First-principles data

Crystal & Case & Functional & Remark & Result \\
\hline
aqueous-phase scission of the germanium–silicon bond in Ge(SiH3)2(OH)-SiH3 (a molecular model for SiGe) by the F⁻ ion & plus 3 explicit H2O, etchant conc. 1 M, proceeding associatively & r2SCAN-D4/SMD//B3LYP-D4 & this method missed its lab check; no saddle was found, so a constrained structure stands in for it & G_rel of the 1st TS (forming Ge–F bond, 25 °C, zero at separated reactants) 63.1 kJ/mol \\
adsorbed Mo(C6H6) on Mo(110) & - & rev-vdW-DF2 & - & adsorbate net charge from Bader charge analysis -1.05 e; change in work function due to adsorption of one adsorbate per 1.12 nm² -0.88 eV; largest harmonic frequency of the adsorbed species 3067 cm⁻¹ \\
the reaction RuH2(PF3)* → RuH2* + PF3* on Ru(0001) & - & rev-vdW-DF2 & this method missed its lab check; an earlier saddle may be higher & forward activation barrier from the adsorbed reactant 0.14 eV \\
beta-silicon nitride & substitutional B on the Si site, charge 0, spin 1/2, about Cs symmetry, nucleus: B with 4 N at 1.57 to 1.74 Å, part of the defect, 1.74 Å from the atom with the most spin & DFT-HSE06 & in a test radical the isotropic part was over 25% off the all-electron value & boron-11 hyperfine tensor eigenvalue closest to zero -10.0 MHz; middle ¹¹B hyperfine tensor eigenvalue (ordered by magnitude) -14.4 MHz; largest-magnitude principal value of the ¹¹B hyperfine tensor -15.4 MHz; core contribution to A_iso(¹¹B) 1.54 MHz \\
Ga + Tc system (two neutral atoms in free space) & lowest-lying state found, measured from the free-atom dissociation limit & scalar-relativistic ωB97M-V & not checked against measurements & interaction energy at a separation of 1.3 Å 37.63 eV; interaction energy at a separation of 1.4 Å 24.00 eV; interaction energy at a separation of 1.5 Å 14.96 eV; interaction energy at a separation of 1.6 Å 8.748 eV; interaction energy at a separation of 1.8 Å 2.387 eV; interaction energy at a separation of 2 Å -0.332 eV \\
O vacancy with added N near the interface of monoclinic HfO2(001) on amorphous SiO2 & 0.2 Å from interface 1, on the monoclinic HfO2 side & TASK & one site in one model; shallow levels aren't counted; includes a wider rearrangement of the stack & most stable charge state for EF at the valence band maximum of monoclinic HfO2 3 e; charge state of lowest formation energy, Fermi level at the CBM of monoclinic HfO2 -1 e \\
the gas-phase dissociative electron attachment e⁻ + SiCl2(CO) → SiCl(CO) + Cl⁻ & - & CCSD(T)//ωB97X-D3(BJ) & not checked against measurements & 0 K thermochemical threshold energy 0.36 eV \\
C interstitial at the coincidence-site-lattice interface between NiAl(110) and O-terminated α-SiO2(0001) (quartz) & one solute per 1.74 nm² of interface, lattice-matched at 15:8 surface cells with a 30° twist, mismatch strain of 2.9% and 0.8% taken up by SiO2 & DFT-PBEsol & the same calculation in r2SCAN missed its lab check; an idealized interface, with no sites tried inside the SiO2; the partner has distorted; the conductor would break within itself first; the fracture surfaces are metastable; the bare oxygen-rich face may have a lower form & effect of solute on work of separation, per solute atom, Rice-Wang (positive = cohesion-enhancing, negative = embrittling), NiAl-side fracture surface carrying the solute -0.28 eV \\